According to r2SCAN+rVV10, the etch step *GaF + *NH + HF(g) + HF(g) → *GaF-F + *NH-H + HF(g) (HF splitting its H-F bond over GaF and NH, with a second HF as the proton's relay) on GaN(10-10), with one F on each top Ga and one H on each top N (0.99 nm² cell) (remark: the saddle covers only a later part of the step) has a change in zero-point energy from the adsorbed reactant to the transition state of -0.16 eV and a zero-point correction to the barrier measured from the separated reactants of 0.00 eV.

According to r2SCAN+rVV10, the reaction O-WCl5* + NH3 → O-WCl4(NH2)* + HCl (co-reactant's ligand exchange; following O-H* + WCl6 → O-WCl5* + HCl; the grafted W is bonded to one O of the surface) on α-cristobalite SiO2(101) slab with 4.9 single Si–OH groups per square nanometer of surface (1.63 nm² surface cell) has a ZPE(TS) − ZPE(adsorbed reactants) of 0.00 eV, a zero-point vibrational energy (ZPVE) correction to the transition state energy with respect to the isolated reactants of 0.07 eV, a ZPE contribution to the adsorption energy of the intact reactant of 0.08 eV and a zero-point energy correction to the reaction energy (separated reactants to separated products) of -0.06 eV.

According to r2SCAN+rVV10, the etch step (*Ge)2(*GeI)GeI + H2O(g) + H2O(g) → (*Ge)2(*GeI)Ge(OH) + HI(g) + H2O(g) (H2O replacing I, with a second H2O as the proton's relay) on germanium (100)-(2×1) with a single iodine on each dimer atom (surface unit cell of 1.28 nm²) (remark: the saddle covers only part of the step) has a ZPVE correction to the activation barrier from the adsorbed state of 0.00 eV and a ΔZPE‡ (separated reactants → TS) of 0.14 eV.

At the r2SCAN+rVV10 level, the reaction I* + H* → HI(g) (recombinative desorption) at the two atoms of one dimer (Ge-I and Ge-H) on silicon (001)-2x1 passivated with chlorine except at the sites involved (2.36 nm² surface cell) shows a ΔE_ZPE for the activation barrier of -0.07 eV and a zero-point contribution to the reaction energy, products at infinite separation of -0.09 eV.

At the r2SCAN+rVV10 level, the reaction N-H* + GeH4 → N-GeH3* + H2 (first ligand exchange) on β-Si3N4(0001) slab with 6.0 NH2 and 6.0 NH surface sites per nm² (1.50 nm² surface cell) shows a ZPE(TS) − ZPE(adsorbed reactants) of -0.09 eV, a zero-point vibrational energy (ZPVE) correction to the transition state energy with respect to the isolated reactants of -0.05 eV, a ZPE contribution to the adsorption energy of the intact reactant of 0.04 eV and a zero-point energy correction to the reaction energy (separated reactants to separated products) of -0.17 eV.

According to r2SCAN+rVV10, the etch step (*C)3Si• + CHF3(g) → (*C)3SiF + CHF2(g) (the dangling bond taking F from CHF3) on (0001)-oriented 4H-SiC in which every outermost silicon atom carries one hydrogen atom (0.98 nm² supercell) (remark: on the hexagonally stacked one of this polytype's two terraces) has a change in zero-point energy from the adsorbed reactant to the transition state of -0.07 eV, a zero-point correction to the barrier measured from the separated reactants of -0.06 eV, a change in zero-point energy upon adsorption, before reaction of 0.01 eV and a zero-point energy correction to the reaction energy from separated reactants to separated products of -0.07 eV.

At the r2SCAN+rVV10 level, the reaction O-H* + Ga(NMe2)3 → O-Ga(NMe2)2* + HNMe2 (first ligand exchange) on hydroxylated α-Al2O3(0001) with 15.3 bridging OH per nm² (1.37 nm² surface cell) shows a ZPE(TS) − ZPE(adsorbed reactants) of 0.00 eV, a zero-point vibrational energy (ZPVE) correction to the transition state energy with respect to the isolated reactants of 0.03 eV and a ZPE contribution to the adsorption energy of the intact reactant of 0.03 eV.

At the r2SCAN+rVV10 level, the etch step (*Si)3Si(CH3) + HF(g) → (*Si)2SiF(CH3) + *SiH (HF breaking the Si-Si back bond) on H-terminated Si(111) (one H per surface Si atom) (1.15 nm² supercell) shows a change in zero-point energy from the adsorbed reactant to the transition state of -0.10 eV, a zero-point correction to the barrier measured from the separated reactants of -0.07 eV, a change in zero-point energy upon adsorption, before reaction of 0.03 eV and a change in zero-point energy from the separated reactants to the product of 0.04 eV.